DFT results

AlCpCl adsorbed on Al-terminated Ni2Al3(10-11); rev-vdW-DF2; shortest Al-Al bond length at the adsorbate/surface interface: 2.62 angstrom; shortest C–Al bond length between adsorbate and surface: 2.06 angstrom; shortest Cl–Al bond length between adsorbate and surface: 2.39 angstrom; Al–C bond length in the adsorbate: 1.98 angstrom; maximum C–C bond distance in the adsorbate: 1.56 angstrom; Al–Cl bond length in the adsorbate: 2.38 angstrom
AlF* on Al-terminated D0₂₃ (tI16) ZrAl3(110); rev-vdW-DF2; shortest Al-Al bond length at the adsorbate/surface interface: 2.57 angstrom; Al–F bond length in the adsorbate: 1.68 angstrom